Calculated properties

Formula & Case & Method & Remark & Impurity scattering potential for electrons (rms matrix element times cell volume) at q = 0.73 Å⁻¹ and 1.51 eV from the conduction band edge [eV Å³] \\
\hline
R3m InGaZnO4 with 11.1% of the Zn atoms replaced by P (1.4×10²¹ cm⁻³) & crystal with separate Ga and Zn layers, neutral dopants in a periodic supercell, undoped r2SCAN lattice parameters, Cs site symmetry, without SOC & HSE06 on r2SCAN geometries & not checked against measurements; the host is distorted throughout the cell; another form is close in energy, and other methods may prefer it & 38 \\